Computed values

Crystal, System, Method, Remark, Quadrupole coupling C_Q of ¹⁷O [MHz]
glassy InGaZnO4, "O atom (bonded to 1 In and 3 Zn; 3.06 Å from the defect) at an O vacancy (charge 0; the missing O was bonded to 3 In; nearest metals In at 1.7 Å, In at 1.8 Å, In at 2.1 Å, Zn at 3.1 Å and In at 3.2 Å)", HSE06 on r2SCAN geometries, such values missed their lab check; a learned potential made the glass, -1.40